First-principles data

Crystal & Case & Theory & Remark & Result \\
\hline
adlayer of Cp on Al-terminated D023-ZrAl3(110) & 1.47 nm² cell & rev-vdW-DF2 & not checked against measurements & mean formation energy per adsorbate (0.7 per nm², against CH4(g) and H2(g)) 4.88 eV; mean formation energy per adsorbate (1.4 per nm², against CH4(g) and H2(g)) 4.89 eV; mean formation energy per adsorbate (2.0 per nm², against CH4(g) and H2(g)) 4.90 eV; mean formation energy per adsorbate (2.7 per nm², against CH4(g) and H2(g)) 5.00 eV; mean formation energy per adsorbate (3.4 per nm², against CH4(g) and H2(g)) 5.19 eV; mean formation energy per adsorbate (4.1 per nm², against CH4(g) and H2(g)) 5.30 eV \\
an adlayer of N(CH3)2 on Al-terminated Ni2Al3(10-11) & 1.21 nm² cell & rev-vdW-DF2 & not checked against measurements; the surface itself rearranges; may be far too high, as forms that rebuild the surface were set aside & mean formation energy per adsorbate (6.6 per nm², against CH4(g), NH3(g) and H2(g)) 1.75 eV \\
an adlayer of OH on Al/Cu-terminated η2-CuAl(001) (axes b < c < a) & 1.23 nm² cell & rev-vdW-DF2 & not checked against measurements; the surface itself rearranges; at best metastable in rev-vdW-DF2; may be far too high, as forms that rebuild the surface were set aside & mean formation energy per adsorbate (13.0 per nm², against H2O(g) and H2(g)) -1.22 eV \\